Simulation summary

Within ωB97M-V/SMD//B3LYP-D4, the first transition structure for aqueous HF₂⁻ scission of the Si-Si bond of the silicon cluster model SiH₂(SiH₃)-SiH₃ (6 further explicit waters, etchant at 1 mol/L, associative path; at this point: Si-F forms) is found to have a Si-Si Wiberg bond order (bond to the leaving group) of 0.98, a central Si atomic charge (IAO) of 0.39 e, an IAO-derived partial atomic charge on the Si being displaced of 0.37 e and a Si-F WBO (bond being formed) of 0.17.

Within ωB97M-V/SMD//B3LYP-D4, the second transition state in the aqueous oxidation of the Si-Si bond of Si(OH)3-Si(GeH3)3 (a cluster model of SiGe) by H2O2 (3 further explicit waters, etchant at 1 mol/L, multistep oxidation; at this point: Si-O forms, Si-Si breaks, O-O breaks and 2 H transfers) is found to have a Si-Si Wiberg bond order (bond to the leaving group) of 0.62, a central Si atomic charge (IAO) of 1.65 e and an IAO-derived partial atomic charge on the Si being displaced of -0.09 e.

Within ωB97M-V/SMD//B3LYP-D4, the first intermediate in the aqueous cleavage of the Si-Si bond of SiH(OSiH3)2-SiH3 (a cluster model of silicon's native oxide) by OH⁻ with N(CH3)4⁺ (3 further explicit waters, etchant at 1 mol/L, its parts already together, associative path; at this point: adduct) is found to have a Si-Si Wiberg bond order (bond to the leaving group) of 0.90, a central Si atomic charge (IAO) of 1.21 e and an IAO-derived partial atomic charge on the Si being displaced of 0.28 e.

the first transition state in the aqueous cleavage of the Si-Si bond of Si(SiH3)3-SiH3 (a cluster model of silicon) by NH2O⁻ (3 further explicit waters, etchant at 1 mol/L, associative path; at this point: Si-O forms) was studied in ωB97M-V/SMD//B3LYP-D4, where its Si-Si Wiberg bond order (bond to the leaving group) equals 0.98, its central Si atomic charge (IAO) equals -0.01 e, its IAO-derived partial atomic charge on the Si being displaced equals 0.40 e and its Si-O WBO (bond being formed) equals 0.15.